{"compound": "W2Fe6SiGe3", "space_group": "I4mm, no. 107", "system": "+2.4% (001) biaxial strain", "method": "r2SCAN", "lattice parameter a [Å]": 4.022, "c [Å]": 17.89, "density ρ [g/cm^3]": 10.89, "nearest-neighbor distance averaged over all atoms [Å]": 2.452, "shortest Ge–neighbor distance in the first coordination shell [Å]": 2.399, "maximum distance from Ge to its first-shell neighbors [Å]": 2.487}
{"compound": "1T-HfS2", "space_group": "P-3m1, no. 164", "method": "r2SCAN", "electron effective mass m* [m_0]": 0.61}
{"compound": "InAg2Sn4", "space_group": "C2/m, no. 12", "system": "in the PdAg2Sn4 lattice", "method": "r2SCAN", "N(E) within ~0.2 eV of E_F [states/eV per atom]": 0.379}
{"compound": "cubic Mn3B7O13Br", "system": "++− spin pattern", "method": "PBEsol", "magnetic moment [Bohr magnetons per atom]": 0.2}